* third transition structure along the Si–N scission pathway for the aqueous reaction of HF with silicon nitride modeled as a Si(NH2)2(OH)-NHSiH3 cluster, no further explicit waters, etchant at 1 mol/L, associative path; at this point: Si-N breaks: ωB97M-V/SMD//B3LYP-D4 Wiberg bond index (WBI) for the Si-N bond to the departing group 0.18, IAO charge on the central Si atom 1.81 e, net atomic charge of the leaving N from IAO population analysis -0.98 e
* second intermediate in the aqueous cleavage of the Si-N bond of Si(NHSiH3)F2-NHSiH3 (a cluster model of silicon nitride) by HO2⁻ (keeping its O-O bond), 3 further explicit waters, etchant at 1 mol/L, associative path; at this point: adduct: ωB97M-V/SMD//B3LYP-D4 Wiberg bond index (WBI) for the Si-N bond to the departing group 0.46, IAO charge on the central Si atom 1.87 e, net atomic charge of the leaving N from IAO population analysis -0.98 e, Si-O WBO (newly formed bond) 0.71
* TS3 for H2O-mediated Si-N bond rupture in SiF3-NHSi(CH3)3, a cluster representing SiCN, in aqueous solution, 3 further explicit waters, in pure water, associative path; at this point: H transfer: ωB97M-V/SMD//B3LYP-D4 Wiberg bond index (WBI) for the Si-N bond to the departing group 0.66, IAO charge on the central Si atom 1.96 e, net atomic charge of the leaving N from IAO population analysis -1.10 e
* the intermediate in the aqueous cleavage of the Si-N bond of SiF3-NHSiH3 (a cluster model of silicon nitride) by acid hydrolysis with H3O⁺, no further explicit waters, etchant at 1 mol/L, associative path; at this point: adduct: ωB97M-V/SMD//B3LYP-D4 Wiberg bond index (WBI) for the Si-N bond to the departing group 0.53, IAO charge on the central Si atom 2.06 e, net atomic charge of the leaving N from IAO population analysis -0.94 e, Si-O WBO (newly formed bond) 0.43